{"formula": "Fe0.746Pt0.254", "sg": "Fm-3m", "case": "random alloy", "xc": "DFT (r2SCAN)", "remark": "The cell didn't keep the structure that is given, since it was strained by 25%, so its values are those of a distorted form", "volume [Å³/atom]": 13.0}
{"formula": "(001) TiGeSi surface", "sg": "C2/c, monoclinic", "case": "top layer TiGeSi, then TiGeSi", "xc": "DFT (r2SCAN)", "work function [eV]": 3.82}
{"formula": "Ag2ZnSiTe4", "sg": "I-4, tetragonal", "xc": "r2SCAN+rVV10 with HSE06 band edges", "p type limit above valence band [eV]": 0.02, "n type limit below conduction band [eV]": 0.99}
{"formula": "RuTe2", "sg": "C2/m", "xc": "r2SCAN+rVV10", "nearest neighbours (Ru–Te) [Å]": 2.55}